Simulation summary

crystal of WS2 grown at anion share 0 and a temperature of 900 °C, with niobium doping of 10^18.4 per cm³; HSE06 defect energies in mass action (remark: an upper limit); log10 of the compensating charge per cm³ 12
crystal of Cu2O grown at anion share 0.25 and a temperature of 800 °C, with lithium doping of 10^16 per cm³; r2SCAN; log10 of the compensating charge per cm³ 15.54
diamond (C), doped with 10^20.35 cm⁻³ B, grown at 1700 °C with 10^−1 bar of hydrogen, annealed at 700 °C; HSE (25% exact exchange, 33% in cubic BN) defect energies in mass action (remark: hydrogen from H2 or its compound with the anion, whichever gives it the lower chemical potential; an upper limit); log10 of the compensating charge per cm³ 12
crystal of MoS2 grown at anion share 0.7 and a temperature of 700 °C, with niobium doping of 10^19.5 per cm³; HSE06 defect energies in mass action (remark: an upper limit); log10 of the compensating charge per cm³ 12
BAs grown in a hydrogen ambient (10^−3 bar, 900 °C, anion share 0.5) with Be at a doping level of 10^18.8 cm⁻³ and given a post-growth anneal at 575 °C; HSE06 (33% exact exchange in cubic BN) defect energies in mass action (remark: an upper limit); log10 of the compensating charge per cm³ 12